Q: What does r²SCAN + T-matrix and Boltzmann transport give for P on the O site in ZnInGaO<sub>4</sub> (indium gallium zinc oxide) (R3m, rhombohedral) (ordered structure, O site coordinated by 3 Ga and 1 Zn, +1 charge state, P relaxed off-center, electron-phonon scattering neglected, defect concentration 1×10²⁰ cm⁻³, directionally averaged) (remark: this method missed its lab check on dopants that give free carriers; the real, disordered material conducts heat much less well)?
A: The lattice thermal conductivity at 300 K with defect scattering from the mass difference only is 24.6 W/(m·K).

Q: What does r²SCAN+rVV10 give for a loss peak (mostly the Si-O stretch of O bonded to Hf and Si) in the infrared difference spectrum (after less before, reacting groups only, field normal to the surface, 20 cm-1 line width) of the step O-HfCl3* + N2H4 → O-HfCl2(NHNH2)* + HCl (earlier: HfCl4 binds at O-H and loses Cl as HCl) on α-cristobalite SiO<sub>2</sub>(101) with a single-silanol density of 4.9 nm⁻² (1.6 nm² per periodic cell) (remark: such values missed their lab check in r2SCAN+rVV10; the product may have lower forms)?
A: The harmonic frequency is 1029 1/cm.